Calculated properties

[LDA] BiNi12Sn3 (P4/mmm): density of electronic states g(E) within roughly 0.4 eV on either side of the Fermi level = 0.616 states/eV per atom